Computed values

orthorhombic Hf0.5Zr0.5O2(100) on amorphous SiO2, Zr atom (bonded to 7 O at 2.03 to 2.50 Å; 3.0 Å from the defect's centre; 3.6 Å into the orthorhombic Hf0.5Zr0.5O2 from the interface) at interstitial H (charge +1; 4.0 Å into the orthorhombic Hf0.5Zr0.5O2 from the interface) in a stack
functional: HSE06
remark: one small model of the interface; the alloy is an ordered stand-in
q_IAO(Zr) in the ground state: 1.61 e

amorphous Al2O3 with an amorphous ZrO2 overlayer, Zr atom (bonded to 6 O at 1.97 to 2.14 Å; 1.1 Å into the amorphous ZrO2 from the interface) in a stack
functional: HSE06
remark: one small model of the interface
q_IAO(Zr) in the ground state: 1.62 e